{"compound": "orthorhombic CaMgZn2O4", "space_group": "Pmn21", "method": "r2SCAN, for one domain at 0 K", "magnitude of d33 along [001] [pC/N]": 24.5}
{"compound": "orthorhombic LiMgPt", "space_group": "Cmcm", "method": "PBEsol", "volume [A^3/atom]": 15.1}